DFT-PBEsol run on Al3Rh [P6_3/mmc, #194] finished: energy of formation = -0.63 eV per atom
DFT (r2SCAN) run on PbSiSr [Pnma, #62] finished: energy of formation = -0.26 eV per atom
rVV10 run on InSbSe2 [R3m, #160] finished: energy of formation = -0.30 eV per atom
OFR2 run on NiS2SeSi [C2/m, #12] (remark: doubtful: it includes the strain energy of another functional's geometry) finished: energy of formation = -0.51 eV per atom
PET-MAD-S 1.6 (machine-learned potential) run on Ga2Y3Zn [I4/mmm, #139], I4/mmm site ordering, fraction of unlike pairs = 67% finished: energy of formation = -0.59 eV per atom
PET-MAD-S 1.6 (machine-learned potential) run on HfSe2SnTe2 [C2/m, #12] (remark: doubtful: it includes the strain energy of another functional's geometry) finished: energy of formation = -0.74 eV per atom
DFT (LDA) run on Mg4MnPd5 [P4/mmm, #123] (remark: not the ground state; doubtful: it includes the strain energy of another functional's geometry) finished: energy of formation = -0.54 eV per atom
optPBE-vdW run on FO3ScSr2 [P4/nmm, #129] (remark: doubtful: it includes the strain energy of another functional's geometry) finished: energy of formation = -3.54 eV per atom